| Formula | Symmetry | Case | Functional | Remark | Result |
|---|---|---|---|---|---|
| tetragonal copper dialuminide (CuAl$_{2}$) | I4/mcm, No. 140 | Cl in an interstitial position ($\mathrm{Cl_{i}}$), Cl absorbed from Cl$_{2}$ gas into its preferred site, coordinated to 4 Al | PBEsol on rescaled r2SCAN geometries | not checked against measurements | solution energy E$_{sol}$ excluding zero-point energy 1.17 eV; heat of solution with the ZPE correction calculated in r2SCAN 1.19 eV |
| cubic nickel monoaluminide (NiAl) | Pm$\bar{3}$m, No. 221 | Fe-on-Al substitution (FeAl) | r²SCAN | not checked against measurements | heat of solution of iron (references: bulk Fe and bulk Al) 1.40 eV |
| hydrogenated amorphous carbon (a-C:H) with 36% H (modelled as C96H54) | - | one HF molecule, at one cell's lowest site, centred 2.1 Å from the nearest atom of the undisturbed glass, closest contact H to C 1.95 Å | PBE0-D3(BJ) on r2SCAN+rVV10 geometries | not checked against measurements; the glass is a bond-switching model | solution energy (relative to the free gas, negative if bound) -0.35 eV |
| Ni interstitial in hydrogenated amorphous silicon carbonitride (a-SiCN:H, 39 at.% H) | - | charge state 0, averaged over the lowest-energy site in each cell | HSE06 on r2SCAN geometries | not checked against measurements; the glass is a bond-switching model | solution energy relative to a free nickel atom -2.18 eV |
| amorphous AlN network | - | one H2O molecule, deepest energy well in a single cell, centered 1.83 Å from the closest atom of the undisturbed matrix, with a closest contact of 1.36 Å between H and N | rev-vdW-DF2 on r2SCAN+rVV10 geometries | not checked against measurements; a learned potential made the glass; bonds of the glass change; for the intact gas, which may also react with the glass | solution energy (relative to the free gas, negative if bound) 3.01 eV |
| cubic zirconium nitride (ZrN) | Fm$\bar{3}$m, No. 225 | Zn-on-Zr substitution (ZnZr) | PBEsol on r2SCAN geometries | not checked against measurements | heat of solution of zinc (references: bulk Zn and bulk Zr) 4.07 eV |
| Cd_i in amorphous InGaZnO$_{4}$ | - | net charge +2, Fermi energy at midgap, cell average over ground-state sites | HSE06 on r2SCAN geometries | not checked against measurements; a learned potential made the glass; the glass settled further in some cells | solution energy relative to a free cadmium atom -3.14 eV |
| a-Si:H (10% H, H$_{12}$Si$_{108}$ cell) | - | one Ar atom, deepest energy well in a single cell, centered 2.19 Å from the closest atom of the undisturbed matrix, with a closest contact of 2.48 Å between Ar and H | r2SCAN on r2SCAN+rVV10 geometries | not checked against measurements; a learned potential made the glass | solution energy (relative to the free gas, negative if bound) 0.38 eV |